HSE06-D3//r2SCAN+rVV10 predicts that the CF2/wurtzite ZnO(10-10) adsorption system, fluorinated surface with 11.9 fluorine atoms/nm² (coverage 0.75 per nm², reacted: split into CF (on O and Zn) and F (on Zn), 1 C-F bond opened) (remark: not checked against measurements; the surface is metastable, as it has a lower form; other products may be lower) has an E_ads for reactive adsorption from the gas phase (negative if exothermic) of -2.02 eV.

vdW-DF2 gives HfCp(NMe2)3 adsorbed on W(110), with half a layer of O in threefold hollows (2×1) (coverage 0.88 per nm², reacted: split into HfC9H17N2 (on O and W) and C2H6N (on W), 1 Hf-N bond opened) (remark: not checked against measurements; the product may have another structure in this method; other products may be lower) an E_ads for reactive adsorption from the gas phase (negative if exothermic) of -1.61 eV.

rev-vdW-DF2 predicts that SnCl4 on clean Ru(0001) (coverage 0.99 per nm², reacted: split into Sn (on Ru) and 4 × Cl (on Ru), 4 Sn-Cl bonds opened) (remark: the same calculation in r2SCAN+rVV10 missed its lab check) has an E_ads for reactive adsorption from the gas phase (negative if exothermic) of -6.60 eV.

ωB97M-V//r2SCAN+rVV10 gives H2O2 adsorbed on Si(100)-(2×1), with one Cl on each dimer atom (coverage 0.85 per nm², reacted: split into OH2 (unbound) and O (on Si), 1 O-O and 1 O-H bonds opened and 1 O-H bond formed) (remark: not checked against measurements; other products may be lower) an E_ads for reactive adsorption from the gas phase (negative if exothermic) of -5.78 eV.

RPBE predicts that NH2 on Ta-ended bare θ-TaN(0001) (coverage 1.12 per nm², reacted: split into NH (on Ta) and H (on Ta), 1 N-H bond opened) (remark: the same calculation in r2SCAN+rVV10 missed its lab check; the surface is metastable, as it has a lower form; other products may be lower) has an E_ads for reactive adsorption from the gas phase (negative if exothermic) of -5.64 eV.

vdW-DF2 predicts that F2 adsorbed on Mo(110), with half a layer of O in threefold hollows (2×1) (coverage 0.89 per nm², reacted: split into 2 × F (on Mo), 1 F-F bond opened) (remark: not checked against measurements) has an E_ads for reactive adsorption from the gas phase (negative if exothermic) of -7.53 eV.

r2SCAN+rVV10 gives adsorbed HfBr4 on a dried amorphous SiO2 surface having strained, exposed Si atoms and 1.4 free OH groups per nm² (coverage 0.69 per nm², reacted: split into HfBr3 (on O and Si) and Br (on Si), 1 Br-Hf bond opened) (remark: this method missed its lab check; one small patch, and a learned potential made the glass; the surface is metastable, as it has a lower form; other products may be lower) an E_ads for reactive adsorption from the gas phase (negative if exothermic) of -3.59 eV.

ωB97M-V//r2SCAN+rVV10 predicts that H2O adsorbed on bare anatase TiO2(001) (coverage 0.78 per nm², reacted: split into OH (on Ti) and H (on O), 1 O-H bond opened) (remark: not checked against measurements; the real surface's reconstruction is left out) has an E_ads for reactive adsorption from the gas phase (negative if exothermic) of -2.05 eV.

RPBE-D3//r2SCAN+rVV10 predicts that hexafluoroacetylacetone (enol) adsorbed on bare monoclinic HfO2(-111) (coverage 0.76 per nm², reacted: split into C5HO2F6 (on Hf) and H (on O), 1 O-H bond opened) (remark: not checked against measurements; other products may be lower) has an E_ads for reactive adsorption from the gas phase (negative if exothermic) of -2.03 eV.

r2SCAN+rVV10 predicts that MeSO3H adsorbed on bare RuO2(110) (coverage 0.85 per nm², reacted: split into CH3SO3 (on Ru) and H (on O), 1 O-H bond opened) (remark: this method missed its lab check; the slab's magnetism is unchecked; the slab's magnetism is probably much exaggerated) has an E_ads for reactive adsorption from the gas phase (negative if exothermic) of -3.31 eV.

r2SCAN+rVV10 predicts that TiCl4 on clean Ti(0001) (coverage 0.84 per nm², reacted: split into TiCl3 (on Ti) and Cl (on Ti), 1 Ti-Cl bond opened) (remark: this method missed its lab check; the slab's magnetism is unchecked; the slab's magnetism is probably much exaggerated; other products may be lower) has an E_ads for reactive adsorption from the gas phase (negative if exothermic) of -5.59 eV.

r2SCAN+rVV10 gives GaMe3 adsorbed on Ge(100)-(2×1), with one OH and one H on each dimer, and every OH on the same side of the row (coverage 0.78 per nm², reacted: split into GaC2H7O (with OH from the surface, on O) and CH3 (on Ge), 1 Ga-C bond opened) (remark: not checked against measurements; other products may be lower) an E_ads for reactive adsorption from the gas phase (negative if exothermic) of -1.69 eV.

RPBE-D3//r2SCAN+rVV10 gives ZrCp(NMe2)3 adsorbed on β-Si3N4(0001) with 6.0 OH and 6.0 NH per nm² (coverage 0.67 per nm², reacted: ZrC11H24N3 (with H from the surface, on O)) (remark: not checked against measurements; the surface is metastable, as it has a lower form; other products may be lower) an E_ads for reactive adsorption from the gas phase (negative if exothermic) of -1.38 eV.

rev-vdW-DF2 gives CF on clean RuAl(110) (coverage 1.00 per nm², reacted: split into C (on Al and Ru) and F (on Al and Ru), 1 C-F bond opened) (remark: the same calculation in r2SCAN+rVV10 missed its lab check; other products may be lower) an E_ads for reactive adsorption from the gas phase (negative if exothermic) of -6.11 eV.

rev-vdW-DF2//r2SCAN+rVV10 gives SiH4 on an initially clean, non-crystalline Al2O3 surface (coverage 0.90 per nm², reacted: split into SiH3 (on O) and H (on Al), 1 Si-H bond opened) (remark: not checked against measurements; one small patch, and a learned potential made the glass; other products may be lower) an E_ads for reactive adsorption from the gas phase (negative if exothermic) of -1.32 eV.

r2SCAN+rVV10 predicts that SiMe3(NMe2) adsorbed on GaN(0001), with OH on three in four of the top Ga atoms and H2O on the rest (coverage 0.95 per nm², reacted: SiC5H16N (with H from the surface, unbound)) (remark: not checked against measurements; the slab has an unscreened polarization field; the surface is metastable, as it has a lower form; other products may be lower) has an E_ads for reactive adsorption from the gas phase (negative if exothermic) of -0.91 eV.

vdW-DF2 gives BCl3 on clean Co(0001) (coverage 1.19 per nm², reacted: split into BCl (on Co) and 2 × Cl (on Co), 2 B-Cl bonds opened) (remark: the same calculation in r2SCAN+rVV10 missed its lab check; other products may be lower) an E_ads for reactive adsorption from the gas phase (negative if exothermic) of -1.72 eV.

rev-vdW-DF2 gives H2Se adsorbed on bare CoSi2(111), ending in a Si-Co-Si trilayer (coverage 0.91 per nm², reacted: split into SeH (on Co and Si) and H (on Co), 1 Se-H bond opened) (remark: not checked against measurements; other products may be lower) an E_ads for reactive adsorption from the gas phase (negative if exothermic) of -1.91 eV.

r2SCAN+rVV10 predicts that ZnEt2 adsorbed on Si0.5Ge0.5(100)-(2×1), with one Cl on each dimer atom (coverage 0.82 per nm², reacted: split into ZnC2H5Cl (with Cl from the surface, on Cl) and C2H5 (on Ge), 1 Zn-C bond opened) (remark: not checked against measurements; one random arrangement of the alloy; other products may be lower) has an E_ads for reactive adsorption from the gas phase (negative if exothermic) of -1.65 eV.

vdW-DF2 predicts that adsorbed Cl2 on the O-terminated TiN(111) surface, where O fully occupies the next N layer and every third O carries one H (coverage 1.08 per nm², reacted: split into 2 × Cl (on Ti), 1 Cl-Cl bond opened) (remark: not checked against measurements; an idealized termination; other products may be lower) has an E_ads for reactive adsorption from the gas phase (negative if exothermic) of -4.30 eV.

RPBE-D3//r2SCAN+rVV10 gives SiMe3Cl adsorbed on bare bixbyite In2O3(111) (coverage 0.56 per nm², reacted: split into SiC3H9 (on O) and Cl (on In), 1 Si-Cl bond opened) (remark: not checked against measurements; other products may be lower) an E_ads for reactive adsorption from the gas phase (negative if exothermic) of -2.42 eV.

RPBE-D3//r2SCAN+rVV10 gives AlCl3 adsorbed on bare bixbyite Y2O3(111) (coverage 0.52 per nm², reacted: split into AlCl2 (on O and Y) and Cl (on Y), 1 Al-Cl bond opened) (remark: not checked against measurements; counts from the monomer, though the vapour can be largely dimers; other products may be lower) an E_ads for reactive adsorption from the gas phase (negative if exothermic) of -3.87 eV.

HSE06-D3//r2SCAN+rVV10 predicts that H2S adsorbed on bare monoclinic ZrO2(-111) (coverage 0.75 per nm², reacted: split into SH (on Zr) and H (on O), 1 S-H bond opened) (remark: not checked against measurements; other products may be lower) has an E_ads for reactive adsorption from the gas phase (negative if exothermic) of -1.64 eV.

r2SCAN+rVV10 predicts that GeH4 adsorbate on the clean (110) face of rutile-structured SnO2 (coverage 0.78 per nm², reacted: split into GeH3 (on O) and H (on O), 1 Ge-H bond opened) (remark: not checked against measurements; electrons probably enter the slab's conduction band, so it's sensitive to the cell and method; depends on the slab's thickness; other products may be lower) has an E_ads for reactive adsorption from the gas phase (negative if exothermic) of -2.38 eV.

ωB97M-V//r2SCAN+rVV10 gives hexafluoroacetylacetone (enol) adsorbed on bare β-Ga2O3(010) (coverage 0.73 per nm², reacted: split into C5HO2F6 (on Ga and O) and H (on O), 1 O-H bond opened) (remark: not checked against measurements; the surface is metastable, as it has a lower form; other products may be lower) an E_ads for reactive adsorption from the gas phase (negative if exothermic) of -3.41 eV.

rev-vdW-DF2//r2SCAN+rVV10 predicts that atomic N adsorbed on diamond(100)-(2×1), with one H on each dimer atom (coverage 0.99 per nm², reacted: NH (with H from the surface, on C)) (remark: not checked against measurements; other products may be lower) has an E_ads for reactive adsorption from the gas phase (negative if exothermic) of -3.25 eV.